| Compound | Symmetry | Method | B_0 (RPA) [GPa] |
|---|---|---|---|
| orthorhombic Ti2PdCu2 | Immm | the RPA on the bulk modulus (on r²SCAN's orbitals) | 139 |